| formula | space group | case | functional | remark | isotropic hyperfine parameter a for zirconium-91 [MHz] |
|---|---|---|---|---|---|
| monoclinic ZrO₂ | - | substitutional Te on the O site, charge -1, spin 1/2, on the O site with 3 Zr at a mean 2.09 Å, about C1 symmetry, nucleus: Zr with 7 O at 2.06 to 2.26 Å, 3.22 Å from the atom with the most spin | DD-PBE0 on HSE06 geometries | hardly checked against measurements for such a metal; much of the isotropic part may be the PAW potential's error; the isotropic part is numerically unsure by about 3 MHz; the orbital term is left out, and may be large; the isotropic part lacks core polarization | 6.55 |
| ordered Hf₀.₅Zr₀.₅O₂ | Pc | substitutional La on the Hf site complexed with substitutional F on the O site, polar orthorhombic phase, Hf and Zr in alternate (001) planes, charge -1, spin 1/2, on the O site with 1 Hf and 2 Zr at a mean 2.11 Å, about C1 symmetry, nucleus: Zr with 6 O at 2.10 to 2.40 Å and 1 F at 2.16 Å, with the most spin | DD-PBE0 on HSE06 geometries | hardly checked against measurements for such a metal; much of the isotropic part may be the PAW potential's error; the isotropic part is numerically unsure by about 3 MHz; the orbital term is left out, and may be large; the isotropic part lacks core polarization | 68.3 |